Computed values

binary-encounter-Bethe (BEB) theory on Hartree-Fock orbitals with an ωB97M-V threshold predicts that gaseous pyrrole (remark: not checked against measurements) has a 70 eV total electron ionisation (EI) cross-section of 10.9 Å², a 100 eV total electron ionisation (EI) cross-section of 10.6 Å², a 200 eV total electron ionisation (EI) cross-section of 8.42 Å², a 500 eV total electron ionisation (EI) cross-section of 4.95 Å² and a 1000 eV total electron ionisation (EI) cross-section of 3.00 Å².
binary-encounter-Bethe (BEB) theory on Hartree-Fock orbitals with an ωB97M-V threshold predicts that gaseous SeCl(SMe) (name: chloro(methanethiolato)selenium) (remark: not checked against measurements) has a 70 eV total electron ionisation (EI) cross-section of 13.5 Å², a 100 eV total electron ionisation (EI) cross-section of 12.8 Å², a 200 eV total electron ionisation (EI) cross-section of 9.68 Å², a 500 eV total electron ionisation (EI) cross-section of 5.48 Å² and a 1000 eV total electron ionisation (EI) cross-section of 3.27 Å².
binary-encounter-Bethe (BEB) theory on Hartree-Fock orbitals with an ωB97M-V threshold gives gaseous Sn(NHMe)4 (name: tetrakis(methylamido)tin) (remark: not checked against measurements) a 70 eV total electron ionisation (EI) cross-section of 24.6 Å², a 100 eV total electron ionisation (EI) cross-section of 24.0 Å², a 200 eV total electron ionisation (EI) cross-section of 19.0 Å², a 500 eV total electron ionisation (EI) cross-section of 11.1 Å² and a 1000 eV total electron ionisation (EI) cross-section of 6.75 Å².
binary-encounter-Bethe (BEB) theory on Hartree-Fock orbitals with an ωB97M-V threshold gives gaseous CuCp(PF3) (name: (cyclopentadienyl)(trifluorophosphine)copper) (remark: not checked against measurements; Hartree-Fock's electronic state may differ from DFT's) a 70 eV total electron ionisation (EI) cross-section of 16.8 Å², a 100 eV total electron ionisation (EI) cross-section of 17.3 Å², a 200 eV total electron ionisation (EI) cross-section of 15.2 Å², a 500 eV total electron ionisation (EI) cross-section of 9.90 Å² and a 1000 eV total electron ionisation (EI) cross-section of 6.29 Å².
binary-encounter-Bethe (BEB) theory on Hartree-Fock orbitals with an ωB97M-V threshold predicts that gaseous SiMe3(NHtBu) (name: (tert-butylamino)trimethylsilane) (remark: not checked against measurements) has a 70 eV total electron ionisation (EI) cross-section of 24.6 Å², a 100 eV total electron ionisation (EI) cross-section of 23.9 Å², a 200 eV total electron ionisation (EI) cross-section of 18.9 Å², a 500 eV total electron ionisation (EI) cross-section of 11.0 Å² and a 1000 eV total electron ionisation (EI) cross-section of 6.63 Å².
binary-encounter-Bethe (BEB) theory on Hartree-Fock orbitals with an ωB97M-V threshold gives gaseous H2CS (name: thioformaldehyde) (remark: not checked against measurements) a 70 eV total electron ionisation (EI) cross-section of 6.37 Å², a 100 eV total electron ionisation (EI) cross-section of 6.00 Å², a 200 eV total electron ionisation (EI) cross-section of 4.55 Å², a 500 eV total electron ionisation (EI) cross-section of 2.57 Å² and a 1000 eV total electron ionisation (EI) cross-section of 1.54 Å².
binary-encounter-Bethe (BEB) theory on Hartree-Fock orbitals with an ωB97M-V threshold gives gaseous SiH2(NCO) (name: dihydrido(isocyanato)silicon) (remark: not checked against measurements) a 70 eV total electron ionisation (EI) cross-section of 7.73 Å², a 100 eV total electron ionisation (EI) cross-section of 7.62 Å², a 200 eV total electron ionisation (EI) cross-section of 6.16 Å², a 500 eV total electron ionisation (EI) cross-section of 3.67 Å² and a 1000 eV total electron ionisation (EI) cross-section of 2.24 Å².
binary-encounter-Bethe (BEB) theory on Hartree-Fock orbitals with an ωB97M-V threshold gives gaseous Sb(OEt)3 (name: triethoxoantimony) (remark: not checked against measurements) a 70 eV total electron ionisation (EI) cross-section of 23.6 Å², a 100 eV total electron ionisation (EI) cross-section of 23.4 Å², a 200 eV total electron ionisation (EI) cross-section of 19.0 Å², a 500 eV total electron ionisation (EI) cross-section of 11.3 Å² and a 1000 eV total electron ionisation (EI) cross-section of 6.92 Å².
binary-encounter-Bethe (BEB) theory on Hartree-Fock orbitals with an ωB97M-V threshold predicts that gaseous Te(OMe) (name: methoxotellurium) (remark: not checked against measurements) has a 70 eV total electron ionisation (EI) cross-section of 9.15 Å², a 100 eV total electron ionisation (EI) cross-section of 8.72 Å², a 200 eV total electron ionisation (EI) cross-section of 6.76 Å², a 500 eV total electron ionisation (EI) cross-section of 3.90 Å² and a 1000 eV total electron ionisation (EI) cross-section of 2.35 Å².
binary-encounter-Bethe (BEB) theory on Hartree-Fock orbitals with an ωB97M-V threshold gives gaseous IrMe(CO)4 (name: tetracarbonyl(methyl)iridium) (remark: not checked against measurements; Hartree-Fock's electronic state may differ from DFT's) a 70 eV total electron ionisation (EI) cross-section of 17.9 Å², a 100 eV total electron ionisation (EI) cross-section of 18.2 Å², a 200 eV total electron ionisation (EI) cross-section of 15.4 Å², a 500 eV total electron ionisation (EI) cross-section of 9.48 Å² and a 1000 eV total electron ionisation (EI) cross-section of 5.87 Å².
binary-encounter-Bethe (BEB) theory on Hartree-Fock orbitals with an ωB97M-V threshold predicts that gaseous GaMe2(dmae) (name: (2-dimethylaminoethoxo)dimethylgallium) (remark: not checked against measurements) has a 70 eV total electron ionisation (EI) cross-section of 22.2 Å², a 100 eV total electron ionisation (EI) cross-section of 22.0 Å², a 200 eV total electron ionisation (EI) cross-section of 17.9 Å², a 500 eV total electron ionisation (EI) cross-section of 10.8 Å² and a 1000 eV total electron ionisation (EI) cross-section of 6.68 Å².
binary-encounter-Bethe (BEB) theory on Hartree-Fock orbitals with an ωB97M-V threshold predicts that gaseous SnF(OH)2 (name: fluorodihydroxotin) (remark: not checked against measurements) has a 70 eV total electron ionisation (EI) cross-section of 7.27 Å², a 100 eV total electron ionisation (EI) cross-section of 7.45 Å², a 200 eV total electron ionisation (EI) cross-section of 6.39 Å², a 500 eV total electron ionisation (EI) cross-section of 4.00 Å² and a 1000 eV total electron ionisation (EI) cross-section of 2.49 Å².